Al9NbTi2 [Fmmm] | r2SCAN | density of electronic states g(E) within roughly 0.4 eV on either side of the Fermi level 0.335 states/eV per atom | highest Γ-point phonon frequency of the simulation cell 383.0 cm⁻¹ | ΔH_mix relative to TiAl3 (I4/mmm) and NbAl3 (I4/mmm) 0.079 meV per atom
CsNaCdSnS4 [I-4] | HSE06 | volume per atom 29.3 Å³/atom